Calculated properties

At the BLYP level, Ta3Al5 [Pmmm] (+1.2% biaxial strain in the (010) plane) shows an electronic density of states near the Fermi level (within about 0.2 eV) of 0.479 states/eV per atom.